Calculated properties

| formula | space group | case | method | remark | result | experiment |
|---|---|---|---|---|---|---|
| Y3Sc7 | No. 12 | - | r²SCAN | - | volume 27.3 Å³/atom | - |
| SrMgGe3 | Cmcm | (110) surface, 8.5 Å film | HSE06 | - | work function 2.91 eV | - |
| K2LiAgSe2 | No. 115 | - | PBEsol | - | density 3.941 g/cm³; mean distance to the nearest neighbour 2.902 Å; mean distance from Ag to its 4 nearest neighbours 2.700 Å; mean distance from Li to its 4 nearest neighbours 2.700 Å | - |
| LaIrRhSnP | No. 129 | - | PBEsol | - | formation energy -0.94 eV/atom | - |
| Sc3SeS2 | No. 71 | - | PBEsol | - | elastic Debye temperature 450.4 K | - |
| Ta2Nb2CN3 | No. 8 | - | PBEsol | - | density of states within about 0.4 eV of the Fermi level 0.307 states/eV per atom | - |
| Ag8Ga | I4/mmm | - | rev-vdW-DF2 | doubtful: it includes the strain energy of another functional's geometry | formation energy -0.01 eV/atom | - |
| Pt | No. 225 | (111) face, film thickness 9.0 Å | r²SCAN | - | work function 5.77 eV | work function 5.93 eV (fcc, single crystal, (111) face, field emission probe hole) |
| zinc-blende InSb | No. 216 | Gd-for-In substitution (Gd_{In}), sublattice concentration 1/16 | PBEsol+U+SOC | - | net spin moment of the cell 7.07 μB; largest spin moment on one atom 6.902 μB; largest orbital moment on one atom, in size 0.010 μB | - |
| V2W3N5 | No. 187 | Sn-for-vanadium substitution (Sn_{V}), sublattice concentration 1/8 | HSE06 | doubtful: the cells may differ in a second way, such as a distortion that only some of them made, so their differences needn't come from the stated change | density of states within about 0.4 eV of the Fermi level 0.299 states/eV per atom | - |
| Y2CuTe | - | (010) film, about 11 Å thick (on the ordered crystal's own axes) | GAM | - | work function 4.10 eV | - |
| Sn5Ge4Si | Cm | - | HSE12s | - | density of states within about 0.4 eV of the Fermi level 0.018 states/eV per atom | - |
| BeHg6Te7 | No. 146 | neutral Te vacancy (V_{Te}) (site 2 of 3), 28-site supercell, all Δμ = 0 relative to the elemental phases | SevenNet-0 (machine-learned potential) | - | formation energy 1.64 eV | - |
| IrIn | No. 12 | - | PBEsol | - | density of states within about 0.2 eV of the Fermi level 0.639 states/eV per atom | - |
| Sc3Zr3FeBi2 | No. 189 | - | r²SCAN+rVV10 | doubtful: the cells may differ in a second way, such as a distortion that only some of them made, so their differences needn't come from the stated change | density of states within about 0.4 eV of the Fermi level 1.099 states/eV per atom | - |
| Ca2MnO4 | No. 55 | (010) face, film thickness 13.9 Å | PBEsol | - | surface energy 1.62 J/m2 | - |
| Mg2C3 | Pnnm | (001) surface, 9.3 Å film | MS-PBEl | - | surface energy 1.02 J/m2 | - |
| CdCoC2O6 | R-3 | neutral O vacancy, 40-atom cell | PBEsol | - | net spin moment of the cell 12 μB; largest spin moment on one atom 2.556 μB | - |
| V2Sn | No. 139 | (110) face, film thickness 4.6 Å | HSE06 | - | calculated band gap 0.00 eV | - |
| Fe4Pt3Pd2 | No. 12 | (100) face, film thickness 8.0 Å | HSE12s | - | work function 4.39 eV | - |
| MnFe4B2P | Fmmm | Re substituting for Mn, 1 in 4 | PBEsol+DMFT | - | largest lasting moment of a d shell in the paramagnet 1.607 μB; largest instantaneous moment of a d shell 2.400 μB | - |
| PbMn2Cl6 | No. 162 | - | HSE06 | - | calculated band gap 4.25 eV | - |
| NiAlNO | No. 129 | (101) face, film thickness 15.6 Å | LDA | - | density of states within about 0.2 eV of the Fermi level 0.327 states/eV per atom | - |
| Ta5Nb5C2N3 | P3m1 | Ge substituting for C (site 1 of 2), 25% Ge | rev-vdW-DF2 | - | density of states within about 0.4 eV of the Fermi level 0.457 states/eV per atom | - |